{"compound": "bare Ge(100), with buckled dimers (p(2×2))", "system": "surface Ge atom (bonded to 3 Ge, and to Se of the adsorbate; 0.4 Å below the adsorbate-free surface's top heavy atom) beside reacted H2Se (split into HSe (on Ge) and H (on Ge)), coverage 0.78 per nm²", "method": "r2SCAN+rVV10", "remark": "other products may be lower", "shortest Ge-Ge bond distance [Å]": 2.46, "longest Ge-Ge bond distance [Å]": 2.59, "r(Ge_surf–Se_ads) [Å]": 2.39}
{"compound": "clean Si0.5Ge0.5(100)-p(2×2) with buckled dimers", "system": "surface Ge atom (bonded to 2 Ge, and to O of the adsorbate; 0.1 Å above the adsorbate-free surface's top heavy atom) beside reacted H2O2 (split into OH (on Ge and Si) and OH (on Si)), 0.82 nm⁻² coverage", "method": "r2SCAN+rVV10", "remark": "one random arrangement of the alloy; other products may be lower", "shortest Ge-Ge bond distance [Å]": 2.53, "longest Ge-Ge bond distance [Å]": 2.54, "r(Ge_surf–O_ads) [Å]": 2.14}